Computed values

When NpLi₂K₂O₄ [C2/m] is calculated with r2SCAN, the DOS effective mass m_d* of the conduction band is 7.4 m_0, the effective density of states at the conduction band edge at 300 K is 5e+20 cm⁻³, the ΔE to next CB (same spin) is 0.10 eV, the density of states effective mass of holes is 19 m_0, the N_v at 300 K is 2e+21 cm⁻³ and the ΔE to next VB (same spin) is 0.07 eV.